When Co(CO)3(NO) adsorbed on Al/Co-terminated CoAl(110) precovered with 2.2 CH3CH(CH2)CH3 per nm² (0.91 nm² cell) is calculated with rev-vdW-DF2 (remark: an adsorbed state may be short-lived; it may split as it lands), the shortest bond from adsorbate Co to surface Co is 2.61 Å, the shortest bond from adsorbate Co to surface Al is 2.88 Å, the shortest bond from adsorbate C to surface Co is 1.80 Å, the shortest bond from adsorbate C to surface Al is 2.34 Å, the shortest bond from adsorbate O to surface Al is 1.99 Å and the shortest bond from adsorbate N to surface Co is 1.73 Å.